First-principles data

According to HSE, tetragonal Mg2GeSiAs4 (I-4) (remark: without LO-TO splitting) has a highest phonon wavenumber at q = 0 (without LO–TO splitting) of 393 cm⁻¹.